Simulation summary

Within PBEsol+U, SrCaZn₄P₄ (strontium calcium zinc phosphide) in C2/m, #12 (remark: doubtful: it includes the strain energy of another functional's geometry) is found to have a ΔE_mix vs. P3̄m1 CaZn₂P₂ and P3̄m1 SrZn₂P₂ of 5.680 meV/atom.